[r2SCAN] amorphous InGaZnO4, Ga atom (bonded to 4 O; 3.76 Å from the defect) at an O vacancy (charge 0; the missing O was bonded to 2 In and 1 Ga; nearest metals In at 1.9 Å, In at 1.9 Å, Ga at 3.0 Å, In at 3.1 Å and Ga at 3.5 Å) (remark: such values missed their lab check; a learned potential made the glass; the sign means little, as η is near 1): ⁷¹Ga quadrupole coupling C_Q (eQV_zz/h) = -23.6 MHz, η (EFG) = 0.94